First-principles data

Pd5Cu3 in P4/mmm by HSEsol -> theoretical VBM–CBM gap 0.00 eV